{"formula": "4H-SiC", "case": "F_i–V_Si center, 4H, q = -1, Cs symmetry", "xc": "HSE06 at r2SCAN's lattice", "remark": "the ground state's spin is unsure", "d(F–C) at the defect [angstrom]": 1.419}